| crystal | system | theory | remark | Fermi level position below the valence band maximum of the undoped host at the same hole concentration with a jellium background [eV] |
|---|---|---|---|---|
| GaSb (space group F-43m) doped with Zn to 1.1×10²¹ cm⁻³ (6.25% substitution of Ga) | neutral dopants in a periodic supercell, lattice constants fixed at the undoped r2SCAN+rVV10 values, without SOC | TASK on r²SCAN geometries | not checked against measurements | 0.413 |